compound  system  method  breaking Ru-C bond distance at the TS [Å]  ν‡ (magnitude of the imaginary frequency, fixed slab) [cm^-1]  net atomic Bader charges summed over the adsorbate in the transition state [e]  ZPE correction to the forward barrier [eV]
reaction Ru(cyclo[C(C(CH3)2)CHCHC(CH3)CHCH])(tmm)* → Ru(tmm)* + cyclo[C(C(CH3)2)CHCHC(CH3)CHCH]* on Ru(0001)  tmm: trimethylenemethane  rev-vdW-DF2  3.40  52  -0.96  -0.04